Crystal & Space group & Theory & Result \\
\hline
Ti$_2$CO(100) surface & I4$_1$/amd & DFT-r2SCAN & vacuum work function 2.7 eV \\
Sr$_2$WO$_4$(O$_2$) & P2$_1$/c & DFT-HSE06 & magnetic moment per atom 0.0 μB/atom \\
Zn$_2$InNbN$_4$ & I$\bar{4}$2m & DFT-HSE06 & theoretical band gap 3.0 eV \\
Be$_3$In$_2$Si$_6$O$_{18}$ & P6/mcc & DFT-r2SCAN & V/N 13 Å3/atom \\
Sc6Ta2C7 & P4332 & DFT-r2SCAN & V/N 13 Å3/atom \\
Y$_2$MgCo$_2$ & Immm & DFT-r2SCAN & formation enthalpy -0.1 eV atom⁻¹ \\
NaBiTe$_2$ & R$\bar{3}$m & r2SCANh & formation enthalpy -0.7 eV atom⁻¹ \\
ReRh & Pnma & DFT-r2SCAN & theoretical band gap 0.0 eV \\